r2SCAN+rVV10 with HSE06 band edges predicts that cubic LaCd(100) on top of tetragonal Pr<sub>2</sub>O<sub>2</sub>Te(102) (remark: this method failed a lab check: a barrier's change between two metals on one substrate; 4f levels left out) has an n-type barrier height of 0.20 eV and a p-type barrier height of 2.05 eV.
r2SCAN with HSE06 band edges predicts that Ta<sub>3</sub>Sn on AlGaN<sub>2</sub>(0001) (remark: this method failed its lab check) has an n-type barrier height of 0.76 eV and a p-type barrier height of 3.43 eV.
r2SCAN+rVV10 with HSE06 band edges predicts that the RhTe<sub>2</sub>/1L HfS<sub>2</sub> contact (remark: this method failed a lab check: a barrier's change between two contacts, against spectra) has an n-type barrier height of 0.348 eV and a p-type barrier height of 1.705 eV.
r2SCAN+rVV10 with HSE06 band edges gives W(110) on Si2N2O(110) (sinoite structure) an n-type barrier height of 3.77 eV.
r2SCAN+rVV10 with HSE06 band edges predicts that tetragonal Ta<sub>2</sub>Ni(110) on top of rhombohedral GeTe(11-20) (remark: this method failed a lab check: a barrier's change between two metals on one substrate) has an n-type barrier height of 0.82 eV.
r2SCAN with HSE06 band edges gives Y<sub>2</sub>In on AlGaN<sub>2</sub>(000-1) (remark: this method failed its lab check) an n-type barrier height of 2.48 eV and a p-type barrier height of 1.70 eV.
r2SCAN+rVV10 with HSE06 band edges gives CeO<sub>2</sub>(111) (fluorite structure) covered by La(001) an n-type barrier height of 0.59 eV.
r2SCAN with HSE06 band edges predicts that TaCo<sub>2</sub>Ga on 6H-SiC(000-1) (remark: this method failed its lab check) has an n-type barrier height of 0.91 eV and a p-type barrier height of 2.00 eV.
r2SCAN+rVV10 with HSE06 band edges predicts that Mo(110) on LiTaO3(11−20) (lithium niobate structure) has an n-type barrier height of 1.11 eV.
r2SCAN+rVV10 with HSE06 band edges predicts that P42/mnm RuO2(110) on P4/nmm Ba2OTe(001) (remark: this method failed a lab check: a barrier's change between two metals on one substrate) has an n-type barrier height of 1.66 eV and a p-type barrier height of 0.76 eV.
DFT-HSE06 gives NiSi<sub>2</sub>(111) contact to Si(111) in the type-A epitaxial orientation, with indium substituted for silicon at the interface (1.95×10¹⁴ cm⁻²) (remark: an idealized interface; the same calculation in r2SCAN failed its lab check) a Φ<sub>Bn</sub> of 0.78 eV and a p-type Schottky barrier height of 0.37 eV.
r2SCAN with HSE06 band edges gives LaRh<sub>2</sub> on GaN(0001) (remark: this method failed its lab check) an n-type barrier height of 1.34 eV and a p-type barrier height of 1.82 eV.
r2SCAN with HSE06 band edges predicts that Hf<sub>3</sub>Si<sub>2</sub> on Si(100), with Zr segregated at the interface (remark: this method failed its lab check) has an n-type barrier height of 0.22 eV and a p-type barrier height of 0.90 eV.
r2SCAN+rVV10 with HSE06 band edges gives cubic LaPb<sub>3</sub>(100) on top of trigonal BaSb<sub>2</sub>O<sub>6</sub>(10-12) (remark: this method failed a lab check: a barrier's change between two metals on one substrate) an n-type barrier height of 0.30 eV and a p-type barrier height of 4.57 eV.
r2SCAN+rVV10 with HSE06 band edges gives La<sub>2</sub>SiO<sub>5</sub>(−101) (X1 oxyorthosilicate structure) covered by Pt(001) an n-type barrier height of 3.63 eV.
r2SCAN with HSE06 band edges gives RhAs on Si(110) (remark: this method failed its lab check) an n-type barrier height of 0.61 eV and a p-type barrier height of 0.51 eV.
DFT-HSE06 predicts that the C49-TiSi<sub>2</sub>(131)/Si(111) interface (remark: an idealized interface; the same calculation in r2SCAN failed its lab check) has a Φ<sub>Bn</sub> of 0.89 eV and a p-type Schottky barrier height of 0.26 eV.
r2SCAN with HSE06 band edges gives C<sub>49</sub>-TiSi<sub>2</sub> on 4H-SiC(000-1) (remark: this method failed its lab check) an n-type barrier height of 0.62 eV and a p-type barrier height of 2.52 eV.
r2SCAN+rVV10 with HSE06 band edges gives orthorhombic Ru<sub>4</sub>Si<sub>3</sub>(001) on top of cubic LiF(100) (remark: this method failed a lab check: a barrier's change between two metals on one substrate) an n-type barrier height of 6.11 eV and a p-type barrier height of 5.74 eV.
r2SCAN+rVV10 with HSE06 band edges predicts that the PdTe<sub>2</sub>/1L PdSe<sub>2</sub> contact (remark: this method failed a lab check: a barrier's change between two contacts, against spectra) has an n-type barrier height of 1.001 eV and a p-type barrier height of 1.244 eV.
r2SCAN+rVV10 with HSE06 band edges gives cubic Ta(110) on top of cubic Co<sub>3</sub>O<sub>4</sub>(110) (remark: this method failed a lab check: a barrier's change between two metals on one substrate) an n-type barrier height of 1.45 eV and a p-type barrier height of 1.76 eV.
r2SCAN+rVV10 with HSE06 band edges gives the Cu(110)/1L GaS contact (remark: this method failed a lab check: a barrier's change between two contacts, against spectra) an n-type barrier height of 0.518 eV and a p-type barrier height of 2.756 eV.
r2SCAN with hybrid band edges gives a-Al<sub>0.8</sub>Hf<sub>0.2</sub>O<sub>0.97</sub>N<sub>0.42</sub> in contact with GaN (remark: a learned potential made the glass; this method failed a lab check: barrier for electrons) a conduction-band edge of Al<sub>0.8</sub>Hf<sub>0.2</sub>O<sub>0.97</sub>N<sub>0.42</sub> above that of GaN of 1.691 eV.
r2SCAN with HSE06 band edges gives PtSn on AlP(110) (remark: this method failed its lab check) an n-type barrier height of 0.89 eV and a p-type barrier height of 1.37 eV.
r2SCAN with HSE06 band edges gives Zr3Ir on 6H-SiC(000-1) (remark: this method failed its lab check) an n-type barrier height of 1.27 eV and a p-type barrier height of 1.64 eV.
r2SCAN with HSE06 band edges predicts that La5Si3 on BeTe(001) (remark: this method failed its lab check) has an n-type barrier height of 0.92 eV and a p-type barrier height of 1.49 eV.
r2SCAN+rVV10 with HSE06 band edges predicts that cubic V<sub>3</sub>Sn(111) on top of rhombohedral InSe(0001) (remark: this method failed a lab check: a barrier's change between two metals on one substrate) has an n-type barrier height of 0.68 eV and a p-type barrier height of 0.44 eV.
r2SCAN with HSE06 band edges predicts that CaMg<sub>2</sub> on 4H-SiC(0001) (remark: this method failed its lab check) has an n-type barrier height of 1.21 eV and a p-type barrier height of 1.92 eV.
r2SCAN+rVV10 with HSE06 band edges predicts that orthorhombic PtSi(101) on top of monoclinic ZrSe<sub>3</sub>(001) (remark: this method failed a lab check: a barrier's change between two metals on one substrate) has an n-type barrier height of 0.20 eV and a p-type barrier height of 0.75 eV.
r2SCAN with HSE06 band edges predicts that Bi on CdSe(10-10) (remark: this method failed a lab check: a barrier's change between two contacts on one III–V crystal; this method failed a lab check: a barrier's change between two nitrides or other such compounds on Si or Ge) has an n-type barrier height of 0.20 eV and a p-type barrier height of 1.22 eV.
r2SCAN+rVV10 with HSE06 band edges predicts that hexagonal Mg(0001) on top of tetragonal AgLaOS(001) (remark: this method failed a lab check: a barrier's change between two metals on one substrate) has an n-type barrier height of 1.02 eV and a p-type barrier height of 1.38 eV.
r2SCAN with HSE06 band edges predicts that Y<sub>3</sub>Si<sub>5</sub> on ZnO(0001) (remark: this method failed its lab check) has an n-type barrier height of -0.07 eV and a p-type barrier height of 2.57 eV.